At the r2SCAN level, the (10-11) surface of Mg2Ga [P63/mmc] (10.6 Å film) shows an avg. NN distance rNN of 2.856 Å, a geometric slab thickness excluding atomic radii of 9.465 Å and a minimum interatomic distance of 2.805 Å. At the r2SCAN level, tetragonal WPtNi(100) surface [No. 107] (5.4 Å thick) shows an avg. NN distance rNN of 2.499 Å, a geometric slab thickness excluding atomic radii of 3.990 Å and a minimum interatomic distance of 2.387 Å.